Computed values

Within r²SCAN, CaZnHf2O6 (R-3) is found to have an enthalpy of formation of -3.2 eV per atom.
Within r²SCAN, B₁₄C₁₂N₁₃ (P3̄) is found to have an atomic volume of 10 A^3/atom.
a (133̄)-oriented N₅Sc₃Ti₃ surface (C2/m) was studied in r²SCAN, where its vacuum work function equals 2.9 eV.
Li on Mg's site in Mg2BeTe3 (Cmc21) was studied in r2SCAN+rVV10, against HSE06's band edges, where its acceptor level position above Ev equals 0.50 eV and its deepest defect level measured from the nearest band edge equals 0.50 eV.